Computed values

A 2D slab of hexagonal NbSSe (P63mc) (2 monolayers) was studied in MS2, where its density of states within about 0.2 eV of the Fermi energy equals 0.881 states/eV per atom.

tetragonal MoOS (P4/nmm) was studied in GGA-PBE, where its density of states within about 0.2 eV of the Fermi energy equals 0.571 states/eV per atom.

Within optB88-vdW, the monoclinic Fe-Ni compound FeNi2 (001) surface (P2/m) (d_slab = 6.0 Å) is found to have a density of states within about 0.2 eV of the Fermi energy of 1.020 states/eV per atom, a DOS spin polarization near EF of -70.88 % and a largest local magnetic moment (spin contribution) of 2.874 μ_B.

Within r²SCAN, the trigonal hafnium titanium carbide Hf2TiC3 (10-10) surface (P-3m1) (d_slab = 11.1 Å) is found to have a density of states within about 0.2 eV of the Fermi energy of 0.420 states/eV per atom.

the orthorhombic La-Sc compound La3Sc (100) surface (Imm2) (d_slab = 7.2 Å) was studied in GGA-PBEsol, where its density of states within about 0.2 eV of the Fermi energy equals 1.718 states/eV per atom.

Within GGA-PBE, hexagonal ordered Hf0.25Zr0.75 (P-6m2) is found to have a density of states within about 0.2 eV of the Fermi energy of 0.944 states/eV per atom and an average electron speed at the Fermi level of 3.125 10⁵ m/s.

A (11-20) slab of barium silicide BaSi2 (slab thickness of about 10 Å) was studied in WC, where its density of states within about 0.2 eV of the Fermi energy equals 0.311 states/eV per atom.

A (100) slab of titanium silicide TiSi (about 10 Å thick, with vanadium in place of the outermost silicon) was studied in LDA, where its density of states within about 0.2 eV of the Fermi energy equals 0.932 states/eV per atom.

Within GGA-PBEsol, the (001) surface of Au (Fm-3m) (10.2 Å film) is found to have a density of states within about 0.2 eV of the Fermi energy of 0.266 states/eV per atom.

A (10-10) film of NbN (about 8 Å thick, with Zr for the outermost Nb) was studied in LDA, where its density of states within about 0.2 eV of the Fermi energy equals 0.429 states/eV per atom.

the full-Heusler Ni2MnGe (110) surface (d_slab = 4.1 Å) was studied in GGA-PBE, where its density of states within about 0.2 eV of the Fermi energy equals 0.689 states/eV per atom, its DOS spin polarization near EF equals -8.54 % and its largest local magnetic moment (spin contribution) equals 3.792 μ_B.

Within GGA-PBE, the hexagonal Ti-Al compound TiAl (11-20) surface (P-6m2) (d_slab = 10.0 Å) is found to have a density of states within about 0.2 eV of the Fermi energy of 0.835 states/eV per atom.